PBEsol gives the CaIn2Ga2 (100) surface (I4/mmm) (9.1 Å film) a γ_surf of 0.58 J/m².
TM gives AgIn3As2S2 (P-4m2) a calculated energy separation between the highest filled and lowest empty states of 0.000 eV.
PBEsol predicts that BaPb4Se5 (Immm) (remark: doubtful) has a hole conductivity effective mass (directional harmonic mean) of 0.224 mₑ.
r²SCAN predicts that Sc3HfC2S2 (P3m1) has an electronic density of states near the Fermi level (within about 0.4 eV) of 0.257 states/eV per atom.
r²SCAN predicts that Br_O in Sc9In3O2 (P-3m1) (1 in 4) has an a-axis lattice constant of 6.414 angstrom, a cell length c of 7.936 angstrom, a mean dopant-site bond length (CN = 6) of 2.516 angstrom and a lattice volume change on a per-atom basis of 5.619 %.
r²SCAN predicts that the MgHfNiZn (110) surface (F-43m) (6.7 Å film) has an electronic density of states near the Fermi level (within about 0.2 eV) of 0.722 states/eV per atom.
vdW-DF-cx gives Sr3InO (Pm-3m) a Poisson's ratio (Voigt–Reuss–Hill average) of 0.255, a polycrystalline longitudinal elastic wave velocity vl of 3.988 km/s, a polycrystalline transverse sound velocity of 2.288 km/s and a ΘD (elastic) of 251.0 K.
r²SCAN predicts that Sr substituting for K (site 3 of 3) in K3TaNb2O9 (Pm) (1 in 6) has an a-axis lattice constant of 3.998 angstrom, a lattice parameter b of 3.998 angstrom, a cell length c of 12.02 angstrom, a mean dopant-site bond length (CN = 12) of 2.791 angstrom and a lattice volume change on a per-atom basis of -0.688 %.
PBEsol predicts that LaAg8Te6 (R-3) has an electronic density of states near the Fermi level (within about 0.4 eV) of 0.356 states/eV per atom.
LDA gives the (010) surface of AgBi2S3Cl (P21/m) (4.0 Å film) an ionisation energy of 5.52 eV.
r2SCAN+rVV10 gives a neutral Rb vacancy in Rb2NaMnH6 (P-3m1) (60-atom cell) (remark: doubtful: differences from other cells or methods may come from unequal k-meshes, smearings or other settings) a largest on-site spin moment of 1.954 μ_B.
r2SCAN+SOC predicts that Ge_Sb (9-fold site) in BaPd6Sb4 (P-6m2) (1 in 12) has an electronic density of states near the Fermi level (within about 0.4 eV) of 0.471 states/eV per atom.
HISS predicts that the (11-20) surface of NaSe (P63/mmc) (4.7 Å film) has a calculated lowest direct bandgap of 2.584 eV.
rev-vdW-DF2 gives Ga2SeS (R3m) a cell volume per atom of 23.3 A^3/atom.
HSE12 predicts that Al4CO4 (Cmc21) has a calculated max. energy gap near EF of 5.594 eV and a calculated energy separation between the highest filled and lowest empty states of 5.594 eV.
r²SCAN gives In6Ga4As3P3Sb4 (C222) a formation enthalpy of -0.29 eV atom⁻¹.
PBEsol gives neutral Hg_Ti in TiHg2Cd (P4/mmm) (32-atom cell, from the pure elements) an E_form of 0.77 eV.
PBEsol gives the La2PtGa (100) surface (P21/m) (17.1 Å film) an electronic density of states near the Fermi level (within about 0.2 eV) of 1.058 states/eV per atom.
HSE06 predicts that Ba4SrCaO6 (C2/m) has a crystal density of 5.566 g cm⁻³, a nearest-neighbor distance averaged over all atoms of 2.584 angstrom, an a-axis lattice constant of 6.548 angstrom, a lattice parameter b of 11.45 angstrom, a cell length c of 6.542 angstrom and a β (conventional cell) of 109.9 degrees.
r2SCAN+SOC predicts that the (100) surface of SrCu2SiS4 (I-42m) (15.3 Å film) (remark: doubtful: it includes the strain energy of another functional's geometry) has a γ_surf of 0.45 J/m².
vdW-DF-cx gives the HfCrP (001) surface (Pnma) (14.9 Å film) (remark: doubtful: it includes the strain energy of another functional's geometry) a γ_surf of 2.62 J/m².
PBEsol+D3 predicts that S_Te in beryllium telluride (BeTe) (P42/mnm) (1 in 16) has a calculated max. energy gap near EF of 1.867 eV and a calculated energy separation between the highest filled and lowest empty states of 1.867 eV. Experiment gives undoped BeTe (F-43m) a band gap of 2.8 eV (indirect).
WC predicts that the (001) surface of Ta3Au2 (I4/mmm) (22.8 Å film) (remark: doubtful: it includes the strain energy of another functional's geometry) has a γ_surf of 2.04 J/m².
SevenNet-0 (machine-learned potential) predicts that Pd3AuBi6Sb2 (R-3) has an elastic stiffness c44 of 8.14 GPa, a Poisson's ratio (Voigt–Reuss–Hill average) of 0.446, a polycrystalline longitudinal elastic wave velocity vl of 2.731 km/s, a polycrystalline transverse sound velocity of 0.853 km/s and a ΘD (elastic) of 97.05 K.